r2SCAN+rVV10 gives a lone Mo atom adsorbed on Cu(111) with both in-plane lattice constants expanded by 3% a nearest-neighbour distance to Cu at the saddle point for the most facile hop of 2.53 Å, a height above the topmost atom of the clean surface at the saddle point of the lowest-barrier hop of 2.04 Å, a Bader charge at the saddle point for the most favorable hop of 0.38 e and an adatom spin moment magnitude (Hirshfeld) at the lowest-barrier hopping saddle point of 4.27 Bohr magnetons.